When the (10-10) surface of Zr3MnAl3Si2 in P-62m (17.0 Å film) is calculated with r²SCAN, the mean distance to the nearest neighbour is 2.568 Å, the distance between the film's outermost nuclei is 15.69 Å and the shortest distance between two atoms is 2.494 Å.